First-principles data

Mn-doped Cu(100) with 0.25 ML Mn substituted in the surface layer by RPBE (remark: the added element's arrangement is assumed) => work function 4.09 eV
amorphous InGaZnO4, Ga atom (neighbours O at 1.84, 1.84, 1.86 and 1.88 Å; nearest metal Ga at 2.98 Å; 2.39 Å from the defect) at interstitial H (charge +1; as a hydroxyl; nearest metals Ga at 2.4 Å, Zn at 2.5 Å, Zn at 2.7 Å, Zn at 2.8 Å and Ga at 2.9 Å) by DFT-r2SCAN (remark: such values missed their lab check; a learned potential made the glass; includes a lasting rearrangement of the glass) => ⁷¹Ga quadrupole coupling C_Q (eQV_zz/h) 13.8 MHz, quadrupolar asymmetry parameter η_Q 0.59
transition state for MoOCl₄ + cyclo[OSiH₂OSiH₂] → MoO(OSiH₂OSiH₂Cl)Cl₃ in the gas phase, singlet path; second reactant: a molecular model of a siloxane ring of two Si; surface modeled: silica by ωB97X-D3(BJ) => Mo-Cl distance (breaking bond) 2.66 Å, breaking-bond Mo-Cl MBO 0.52, Si-O distance (breaking bond) 1.91 Å, breaking-bond Si-O MBO 0.53, r_Mo–O (forming bond) 2.00 Å, MBO of the forming Mo–O bond 0.51
reaction TaCp(CO)4(g) + 4 SiH2I2(g) → TaSi2(s) + 2 SiI4(g) + 5/2 C2H4(g) + 4 CO(g) + 3/2 H2(g) by ωB97M-V with measured sublimation enthalpies and rev-vdW-DF2's formation energy of the solid (remark: this method missed its lab check) => enthalpy change of the reaction at 298 K 0.38 eV
a-HfO₂ slab with 6.7 surface OH per nm², reaction O-H* + Hf(MeCp)2Me(OMe) → O-Hf(MeCp)2Me* + MeOH (Hf(MeCp)2Me(OMe) = methoxo(methyl)bis(methylcyclopentadienyl)hafnium) at a full inhibitor layer of bis(dimethylamino)dimethylsilane (bound by SiMe2(NMe2)2 + H* → SiC4H12N* + C2H7N; 1.7 per nm²), less one molecule per cell,, 1.19 nm² supercell, gas pressure 10 Pa by transition-state theory on r2SCAN+rVV10 (remark: not checked against measurements; a spectator ligand has slipped on or left its metal; one patch of a glass that a learned potential made; with estimated vibrations) => log10 of the reverse rate constant in s⁻¹ at 250 °C 9.8
Al (aluminium), diffusion of the Pd_Al-v_Al complex, path: the lowest for long-range travel by RPBE => activation energy for migration 0.81 eV
bare W(110) slab, isopropoxodimethylaluminium adsorbed on a full inhibitor layer of bis(dimethylamino)dimethylsilane (bound by SiMe2(NMe2)2 → SiC4H12N* + C2H6N*; 1.3 per nm²), less one molecule per cell,, cell footprint 1.48 nm² by transition-state theory on r2SCAN+rVV10 (remark: not checked against measurements; with estimated vibrations) => activation energy for molecular desorption from the Arrhenius equation at 250 °C 2.74 eV, log10 of the pre-exponential factor for molecular desorption in s⁻¹ at 250 °C 19.9, log10(k_des/s⁻¹) for molecular desorption at 150 °C -12.8, log10(k_des/s⁻¹) for molecular desorption at 250 °C -6.5, log10(k_des/s⁻¹) for molecular desorption at 350 °C -2.3
magnesium-doped tetragonal Hf₀.₅Zr₀.₅O₂ (space group P42/nmc) with Mg on 3.12% of its cation sites and compensating vacancies on 1.56% of its O sites, polar-phase (001) in-plane lattice, ε_∥ = 0%, this phase in its lowest-energy epitaxial orientation, single quasirandom Zr₁₆Hf₁₅MgO₆₃ supercell by DFT-PBEsol (remark: not checked against measurements) => shortest lattice parameter of the pseudocubic cell 5.033 Å, intermediate-length cell edge in the pseudocubic setting 5.057 Å, longest pseudocubic lattice constant 5.234 Å